First-principles data

r2SCAN-D4/SMD//B3LYP-D4 predicts that Ge-Se bond breaking by HBr(aq) in GeSe modeled as a GeH₂(OH)-SeGeH₃ cluster (direct mechanism with no adduct intermediate, 3 additional explicit waters, preformed etchant complex at 1 mol/L) (remark: this method missed its lab check; the change with temperature is unreliable; the vibrations don't confirm a saddle) has a log10 of the Eyring rate per bond in s⁻¹ (80 °C, 1 mol/L of preassociated etchant) of 1.5. PBE0-D3(BJ)/SMD//B3LYP-D4 gives the cleavage by aqueous H₃PO₄ of the W–N bond in a WO₂(OH)-NHWO₂OH cluster modeling the oxidized surface of tungsten nitride (with 3 extra explicit water molecules and 1 M etchant, route where the new group first attaches to the metal) (remark: this method missed its lab check; the change with temperature is unreliable; the vibrations don't confirm a saddle; the metal has fewer neighbors than in many solids, so may react far more easily than its film; the metal may hold too few waters; ωB97M-V's barriers on metals are below measured ones; forms with a further bridge, which can be much lower, were left out) a log10 of the Eyring rate per bond in s⁻¹ (80 °C, 1 mol/L of etchant) of 8.5 and a log10 of the Eyring rate per bond in s⁻¹ (160 °C, 1 mol/L of etchant) of 9.5. LC-ωPBE-D3(BJ)/SMD//B3LYP-D4 predicts that the aqueous reaction of HF with B(OH)₂-OSi(OH)₃ (a model cluster for borosilicate glass) that breaks the B–O bond (1 extra explicit H2O, 1 M etchant, associative mechanism) (remark: this method missed its lab check; the change with temperature is unreliable) has a log10 of the Eyring rate per bond in s⁻¹ (80 °C, 1 mol/L of etchant) of 1.3. r2SCAN-D4/SMD//B3LYP-D4 gives Ge–Si oxidation by ClO⁻(aq) in SiGe modeled as the GeH₃-SiH₃ cluster (3 additional explicit water molecules, 1 M etchant, single-step oxidation) (remark: this method missed its lab check; the change with temperature is unreliable; only the oxidant's O transfer was searched, and its Cl transfer may be much faster; ωB97M-V's barriers for Ge and SiGe are far above those from measured etch rates) a log10 of the Eyring rate per bond in s⁻¹ (80 °C, 1 mol/L of etchant) of 6.7. ωB97M-V/C-PCM//B3LYP-D4 predicts that Sn-O bond breaking in Sn(OH)₃-OZn(OH)(H₂O)₂ by aqueous HF, as a cluster model of an oxide of In, Ga, Zn or Sn (IGZO, ITO and the like) (with 3 extra explicit water molecules and 1 M etchant, route where the new group first attaches to the metal) (remark: this method missed its lab check; the change with temperature is unreliable; the metal has fewer neighbors than in many solids, so may react far more easily than its film; the metal may hold too few waters; ωB97M-V's barriers on metals are below measured ones; forms with a further bridge, which can be much lower, were left out) has a log10 of the Eyring rate per bond in s⁻¹ (80 °C, 1 mol/L of etchant) of 3.8. r2SCAN-D4/SMD//B3LYP-D4 predicts that the wet-etch step in which aqueous F⁻ breaks the Si-O bond of the SiO₂ cluster model Si(OSiH₃)₂F-OSiH₃ (associative attack at 1 molar etchant, with 3 more water molecules included explicitly) (remark: this method missed its lab check; the change with temperature is unreliable; rough, as its top isn't a saddle) has a log10 of the Eyring rate per bond in s⁻¹ (80 °C, 1 mol/L of etchant) of 1.5. r2SCAN-D4/SMD//B3LYP-D4 gives hydrolysis of the Zr–O bond in the ZrO₂ cluster model Zr(OH)₃-OZr(OH)₃ by H2O in aqueous solution (neat H₂O, hydrolytic route, 6 added explicit H₂O) (remark: this method missed its lab check; the change with temperature is unreliable; the metal has fewer neighbors than in many solids, so may react far more easily than its film; the metal may hold too few waters; ωB97M-V's barriers on metals are below measured ones; forms with a further bridge, which can be much lower, were left out) a log10 of the Eyring rate per bond in s⁻¹ (80 °C, in pure water) of 7.1 and a log10 of the Eyring rate per bond in s⁻¹ (160 °C, in pure water) of 8.0. ωB97M-V/C-PCM//B3LYP-D4 predicts that Ge(GeH₃)₃-GeH₃ as a germanium cluster model, Ge-Ge bond oxidized by H₂O₂(aq) with NH₃(aq) (concerted oxidation pathway, 3 extra explicit waters, 1 mol L⁻¹ pre-associated etchant) (remark: this method missed its lab check; the change with temperature is unreliable; probably too high, as this functional overestimates saddles with a long O-O bond; ωB97M-V's barriers for Ge and SiGe are far above those from measured etch rates) has a log10 of the Eyring rate per bond in s⁻¹ (80 °C, 1 mol/L of preassociated etchant) of -11.7. DLPNO-CCSD(T)/CBS//B3LYP-D4 plus ωB97M-V/SMD solvation predicts that the reaction in water of the OH⁻ anion with the silicon nitride model compound Si(NH₂)₃-NH₂ to break the Si–N bond (associative attack at 1 molar etchant, with 4 more water molecules included explicitly) (remark: this method missed its lab check; the change with temperature is unreliable; ωB97M-V's Si-N barriers are far below those from measured etch rates) has a log10 of the Eyring rate per bond in s⁻¹ (80 °C, 1 mol/L of etchant) of 1.7. ωB97M-V/C-PCM//B3LYP-D4 gives the reaction of water with Si(OH)₃–CH₂SiH₃ (model compound for SiC or SiCO) that cleaves the Si–C linkage in aqueous solution (+6 explicit H2O, pure H2O, associative) (remark: this method missed its lab check; the change with temperature is unreliable) a log10 of the Eyring rate per bond in s⁻¹ (80 °C, in pure water) of -16.2 and a log10 of the Eyring rate per bond in s⁻¹ (160 °C, in pure water) of -12.8. PBE0-D3(BJ)/SMD//B3LYP-D4 gives the oxidation of the Ge–Si bond in SiGe (modeled by the cluster GeH₂(OH)-SiH₃) by H₂O₂ combined with NH₃ in aqueous solution (+3 explicit H2O, [preassociated etchant] = 1 M, stepwise oxidation) (remark: this method missed its lab check; the change with temperature is unreliable; ωB97M-V's barriers for Ge and SiGe are far above those from measured etch rates) a log10 of the Eyring rate per bond in s⁻¹ (80 °C, 1 mol/L of preassociated etchant) of 2.1. LC-ωPBE-D3(BJ)/SMD//B3LYP-D4 gives the aqueous cleavage of the Si-O bond of SiH2(SiH3)-OH (a cluster model of silicon) by acid hydrolysis with H3O⁺ (3 further explicit waters, etchant at 1 mol/L, associative path) (remark: this method missed its lab check; the change with temperature is unreliable; probably too high, as the hydronium must stay beside the bond) a log10 of the Eyring rate per bond in s⁻¹ (80 °C, 1 mol/L of etchant) of 4.0 and a log10 of the Eyring rate per bond in s⁻¹ (160 °C, 1 mol/L of etchant) of 4.2. LC-ωPBE-D3(BJ)/SMD//B3LYP-D4 gives aqueous-phase Si–O bond scission in the SiO₂ cluster model Si(OSiH₃)(OH)F-OSiH₃ by HF in the presence of HCl (3 more waters included explicitly, 1 mol dm⁻³ etchant with its components already associated, proceeds associatively) (remark: this method missed its lab check; the change with temperature is unreliable) a log10 of the Eyring rate per bond in s⁻¹ (80 °C, 1 mol/L of preassociated etchant) of 2.9. PBE0-D3(BJ)/SMD//B3LYP-D4 predicts that Si–H bond breaking in the silicon cluster model Si(SiH₃)(OH)₂–H by the F⁻ anion and NH₄⁺ cation in aqueous solution (3 more waters included explicitly, 1 mol dm⁻³ etchant with its components already associated, proceeds associatively) (remark: this method missed its lab check; the change with temperature is unreliable) has a log10 of the Eyring rate per bond in s⁻¹ (80 °C, 1 mol/L of preassociated etchant) of 3.1. LC-ωPBE-D3(BJ)/SMD//B3LYP-D4 gives the Si–C cleavage reaction Si(OH)₂F–CH₃ + OH⁻ + N(CH₃)₄⁺ in water (cluster model of low-κ OSG) (3 more waters included explicitly, 1 mol dm⁻³ etchant with its components already associated, proceeds associatively) (remark: this method missed its lab check; the change with temperature is unreliable; B3LYP-D4 and ωB97M-V disagree, so the saddle may be misplaced) a log10 of the Eyring rate per bond in s⁻¹ (80 °C, 1 mol/L of preassociated etchant) of -7.6. PBE0-D3(BJ)/SMD//B3LYP-D4 gives scission of the boron–oxygen bond of B(OH)F-OSi(OH)₃, a cluster model of borosilicate glass, by HF₂⁻ accompanied by NH₄⁺ in water (3 more waters included explicitly, 1 mol dm⁻³ etchant with its components already associated, proceeds associatively) (remark: this method missed its lab check; the change with temperature is unreliable; rough, as its top isn't a saddle) a log10 of the Eyring rate per bond in s⁻¹ (80 °C, 1 mol/L of preassociated etchant) of 5.6.